ordered W0.5Mo0.5O3 [Pmm2] ((001) in-plane biaxial strain of -1.2%) was studied in DFT (PBE) (remark: doubtful), where its energy relative to the unstrained cell equals 5.305 meV/atom.
Within PBE+D3(BJ), Ga2TeSe [P3m1] (+1.6% biaxial strain in the (0001) plane) is found to have an energy relative to the unstrained cell of 3.659 meV/atom and a mean in-plane stress, positive in tension of 1.395 GPa.
Within PBE0@PBE, Ba4O15PbSn5 [P4/mmm] is found to have a calculated band gap of 3.34 eV.
Within PET-OMat-S (machine-learned potential), defect chalcopyrite CdAl2Te4 [I-4] (-3% biaxial strain in the (001) plane) is found to have an energy relative to the unstrained cell of 6.952 meV/atom and a mean in-plane stress, positive in tension of -1.149 GPa.